formula & symmetry & theory & mean distance from Cu to its 10 nearest neighbours [Å] & mean distance from Au to its 10 nearest neighbours [Å] \\
\hline
CaCu₃AuAl₈ & C2/m & r²SCAN & 2.624 & 2.679 \\